Computed values

According to HSE06@PBE, the ordered Ga₀.₈Al₀.₂As (010) surface in Cm (4.1 Å film) has an ionization energy of 5.71 eV.

According to GFN1-xTB (tight binding), the titanium molybdenum tungsten selenide Ti₃MoW₂Se₁₂ in P6̄2m has a density of states within about 0.4 eV of the Fermi level of 0.540 states/eV per atom, a highest zone-centre vibration of the computed cell of 290.1 cm⁻¹ and an energy of mixing from TiMoSe4 and TiWSe4 in the P-6m2 structure of 1.437 meV/atom.

According to LDA, the ordered In₀.₂₅Al₀.₇₅P (112̄0) surface in P3m1 (9.9 Å film) (remark: doubtful: it includes the strain energy of another functional's geometry) has a surface energy of 0.88 J/m2.

According to PBE, the lead tin selenide Pb₄SnSe₅ in R3̄m has a calculated band gap of 0.23 eV.

At the HSE06@PBE level, the Ge₂Si (100) surface in Imma (7.9 Å film, hydrogen-capped) shows a calculated smallest direct gap of 1.866 eV.

According to PBEsol, HfSeTe in P3m1 has a density of states within about 0.2 eV of the Fermi level of 0.233 states/eV per atom and a mean Fermi velocity of 4.277 10⁵ m/s.

At the rev-vdW-DF2 level, the TiWGe₂Si₂ (110) surface in F222 (6.2 Å film) (remark: doubtful: it includes the strain energy of another functional's geometry) shows a surface energy of 2.02 J/m2.

According to LDA, Cd substituting for Al (site 3 of 3) in GaAl3As4 in R3m (1 in 12) has a lattice constant a of 3.986 Å, a lattice constant c of 39.27 Å, a mean distance from the doped site to its 4 nearest neighbours of 2.555 Å and a change in volume per atom of 0.906 %.

According to PBE, a (110) slab of rubidium nickel fluoride Rb₂NiF₆ in Fm3̄m (8.9 Å film) has an ionization energy of 7.79 eV.

At the rev-vdW-DF2 level, an iodine-for-sulfur substitution (I(S)) in ordered WS₀.₅Te₁.₅ in P3m1 (1 in 4) shows a substitution energy of 1.59 eV.

According to PET-OMAD-S (machine-learned potential), SnSi2N4 in P21/m has a formation energy of -0.70 eV/atom.

According to PET-OMAD-S (machine-learned potential), intermetallic RhCuAl₄ in I422 has a lowest optical phonon at the zone centre (negative if imaginary) of 130.4 cm⁻¹.